1. H-terminated Si(001)-(2×1), reaction GeCl4(g) + H* → GeCl3* + HCl(g) (exchange with a surface group; the two bonds swap partners) at a surface Ge atom next to Ge, 2.36 nm² surface cell: HSE06-D3(BJ)//r2SCAN+rVV10 (remark: its k-points omit Γ, so the gap may be too wide) calculated E_gap (thin slab, incl. surface states, before reaction) 2.42 eV, pre-reaction HOMO level of the slab relative to E_vac -5.62 eV, lowest unoccupied eigenvalue of the slab prior to the step (E_vac = 0) -3.20 eV, calculated thin-slab band gap with surface states for the product surface after any gaseous product has desorbed 2.42 eV, highest occupied orbital energy E_HOMO of the reacted slab (vacuum level at zero, any gaseous product desorbed) -5.97 eV, slab LUMO energy relative to vacuum after the reaction step (any gaseous product removed) -3.55 eV
2. hydroxylated α-Al2O3(0001) slab carrying 15.3 bridging OH groups per square nanometre, reaction O-H* + SiMe(NMe2)3 → O-SiMe(NMe2)2* + HNMe2 (first ligand exchange), 1.37 nm² surface cell: r2SCAN+rVV10 calculated E_gap (thin slab, incl. surface states, before reaction) 4.96 eV, calculated gap between the highest occupied and lowest unoccupied levels of the thin slab at the transition state (surface states included) 3.02 eV, calculated thin-slab band gap with surface states for the product surface after any gaseous product has desorbed 4.27 eV
3. OH-functionalized amorphous SiO2 at 4.1 OH/nm², etch step (*O)3SiF + CF2(g) → (*O)2SiF-CF2-*O (CF2 inserting into the Si-O back bond), before the step the site Si has bonds of 1.58 (to F) and 1.60, 1.61 and 1.63 Å (to O), of which the 1.60 Å one breaks, 1.45 nm² slab cell: r2SCAN+rVV10 (remark: one patch of a glass that a learned potential made; one site of one small amorphous model; the reference surface relaxed to a lower form; the surface is metastable, as it has a lower form) calculated electronic gap of the starting thin slab model, counting surface states 6.22 eV, calculated gap between the highest occupied and lowest unoccupied levels of the thin slab at the TS, including surface states 4.44 eV, calculated Eg of the thin slab with adsorbed products, surface states included 6.28 eV
4. (0001)-oriented β-Si3N4 covered by NH2 and NH species at respective areal densities of 6.0 and 6.0 per nm², etch step (*N)SiF3 + H(g) → *N• + SiHF3(g) (H• breaking the last Si-N back bond, from the Si side; once the site has reacted with 2 HF), 1.50 nm² supercell: HSE06-D3(BJ)//r2SCAN+rVV10 calculated electronic gap of the starting thin slab model, counting surface states 4.48 eV, E_HOMO (slab, before reaction, vs. vacuum) -5.32 eV, vacuum-referenced lowest unoccupied eigenvalue of the slab prior to the step -0.84 eV, calculated electronic band gap of the thin slab model at the end of the step, including surface states, with any evolved gas removed 1.86 eV, highest occupied orbital energy ε_HOMO of the slab relative to E_vac (post-step, any volatile product removed) -4.92 eV, lowest unoccupied energy level of the slab relative to vacuum after the reaction step and removal of any gaseous product -3.06 eV
5. hydroxylated monoclinic HfO2(001) surface bearing 7.6 bridging OH per nm², reaction O-H* + O-Mg(C5H5)* → (O)2Mg* + CpH (later ligand exchange; following O-H* + MgCp2 → O-Mg(C5H5)* + CpH; the grafted Mg is bonded to two O and one OH of the surface), 1.06 nm² surface cell: r2SCAN+rVV10 calculated E_gap (thin slab, incl. surface states, before reaction) 3.25 eV, calculated gap between the highest occupied and lowest unoccupied levels of the thin slab at the transition state (surface states included) 4.17 eV
6. H/Si(100)-(2×1) with one H at each end of every dimer, reaction Si-H* + Cu(hfac)(vtms) → Si-Cu(vtms)* + Hhfac (ligand exchange on a hydrogen-ended surface; vtms = vinyltrimethylsilane), 1.18 nm² surface cell: r2SCAN+rVV10 (remark: its k-points omit Γ, so the gap may be too wide) calculated E_gap (thin slab, incl. surface states, before reaction) 1.69 eV, calculated thin-slab band gap with surface states for the product surface after any gaseous product has desorbed 1.68 eV
7. H-terminated Ge(110) (one H per surface Ge atom), etch step (*Ge)(*GeH)2Ge(CH3) + H2O(g) → (*Ge)(*GeH)Ge(CH3)(OH) + *GeH2 (H2O breaking the Ge-Ge chain bond), 1.36 nm² supercell: HSE06-D3(BJ)//r2SCAN+rVV10 (remark: its k-points omit Γ, so the gap may be too wide) calculated electronic gap of the starting thin slab model, counting surface states 2.47 eV, E_HOMO (slab, before reaction, vs. vacuum) -5.03 eV, vacuum-referenced lowest unoccupied eigenvalue of the slab prior to the step -2.56 eV, calculated Eg of the thin slab with adsorbed products, surface states included 2.38 eV